DFT results

compound, functional, energy relative to the R3m phase [meV atom⁻¹]
beta-SiC, DFT (PBEsol), 1.02